With PET-OMat-S (machine-learned potential), we obtain for a substitutional Li impurity at the Zn site in CaZnSi (P6_3/mmc) (1/8 substitution) a substitution energy of 0.41 eV.
Calculations on a substitutional As impurity at the Bi site in La2Sc2Bi2P (I4/mmm) (1/10 substitution) with PET-OMat-S (machine-learned potential) yield a substitution energy of -0.32 eV.
With DFT (PBEsol), we obtain for S substituting for O in Zr4O (Pm-3m) (1 in 7) a substitution energy of 2.96 eV.
With HSE06 hybrid DFT, we obtain for a substitutional Ga impurity at the Pt site in Y4PtAl3 (Pmm2) (1/4 substitution) a substitution energy of 1.41 eV.
With r²SCAN+rVV10, we obtain for Co substituting for Cu in LuCuAs2 (P4/nmm) (1 in 8) (remark: doubtful: it includes the strain energy of another functional's geometry) a substitution energy of 0.38 eV.
With r2SCAN meta-GGA, we obtain for a substitutional Ta impurity at the Nb site in 1T-niobium disulfide (P-3m1) (1/9 substitution) (remark: doubtful: it includes the strain energy of another functional's geometry) a substitution energy of -0.12 eV.
With r2SCAN meta-GGA, we obtain for a substitutional Ag impurity at the Ti site in antiferrodistortive strontium titanate (1/8 substitution) a substitution energy of 11.77 eV.
Calculations on a substitutional Tl impurity at the In site in AgCuInGaSe4 (I-4) (1/4 substitution) with r2SCAN meta-GGA yield a substitution energy of 1.08 eV.
Calculations on Mg substituting for Na (site 2 of 2) in Na2CaSnBr6 (R3) (1 in 6) with HSE06 hybrid DFT (remark: doubtful: it includes the strain energy of another functional's geometry) yield a substitution energy of 1.46 eV.
With DFT-LDA, we obtain for a substitutional Ga impurity at the Mg site in MgPb3S4 (C2/m) (1/6 substitution) (remark: doubtful: it includes the strain energy of another functional's geometry) a substitution energy of 2.41 eV.
Calculations on P substituting for Te (site 4 of 4) in Sn4AsTe7 (P-3m1) (1 in 21) with PET-MAD-S 1.6 (machine-learned potential) (remark: doubtful: it includes the strain energy of another functional's geometry) yield a substitution energy of 0.85 eV.
Calculations on Ge substituting for Pt in Pt3In2 (P63/mmc) (1 in 24) with SevenNet-l3i5 (machine-learned potential) yield a substitution energy of 0.82 eV.